DFT results

According to r2SCAN+rVV10, CrCl3 (space group C2/m) (remark: the magnetic order is undecided) has a maximum local magnetic moment of 2.70 μB, a magnetization of 0.39 T and an E(lowest non-FM order) − E(FM) of 0.0 meV per magnetic atom. When CrCl3 (phase not stated) is measured, the saturation magnetisation is 0.388 T (1.5 K). When CrCl3 (vacancy-ordered CdCl2 type) is measured, the ordered moment is 3 μB (for Cr).

At the r2SCAN+U level, Cs3MnO4 (space group Imm2) (remark: the magnetic order is undecided) shows a maximum local magnetic moment of 1.56 μB, a magnetization of 0.12 T and an E(lowest non-FM order) − E(FM) of 0.0 meV per magnetic atom.

At the r2SCAN meta-GGA level, RbCaAlF6 (space group F-43m, cubic) shows a mean atomic volume of 15 Å^3/atom.

At the r2SCAN meta-GGA level, Pd3Zn (space group I4/mmm, tetragonal) shows a mean atomic volume of 15 Å^3/atom.

At the r2SCAN meta-GGA level, Pb2OF4 (space group C2/c, monoclinic) shows a theoretical density of 6.54 g/cm^3, an E_hull (compound itself excluded from the hull) of 149 meV atom⁻¹ and a cohesive energy per atom of 3.76 eV per atom.

According to DFT (PBE), CsCr2Cl6 (space group Fd-3m, cubic) has a maximum local magnetic moment of 3.08 μB, a magnetization of 0.32 T, an abs((N_↑ − N_↓)/(N_↑ + N_↓)) at E_F of 100 % and an E(lowest non-FM order) − E(FM) of 25 meV per magnetic atom.

According to PBEsol+DMFT at 600 K with a fixed double counting, paramagnetic, K2CoO3 (space group Cmcm, orthorhombic) (double counting: fixed, kelvin: 600) has a DFT+DMFT mass enhancement factor of 4.1, a γ_DMFT per f.u. of 42.6 mJ/(mol K²), a largest long-time local moment (z component, paramagnetic DMFT) of 1.3 μB and a maximum root-mean-square z component of the instantaneous local moment in DMFT of 1.82 μB.

According to G0W0@r2SCAN, before the exciton, SiHCl3 (space group P63, hexagonal) has a theoretical G0W0 band gap without excitonic effects of 9.73 eV.

According to HSE06 hybrid DFT, glaserite-type K3ScV2O8 has a theoretical direct band gap of 4.80 eV.

According to DFT (PBE), CrWO4 (space group C2/m, monoclinic) has a theoretical E_gap of 0.7 eV.

According to r2SCAN+U, FeTiO4 (space group I41md, tetragonal) has a theoretical density of 4.51 g/cm^3 and an E_hull (compound itself excluded from the hull) of 101 meV atom⁻¹.

At the r2SCAN meta-GGA level, Na3Fe2O2S2 (space group C2/c) shows a theoretical density of 3.11 g/cm^3, an E_hull (compound itself excluded from the hull) of 4 meV atom⁻¹ and a cohesive energy per atom of 4.06 eV per atom.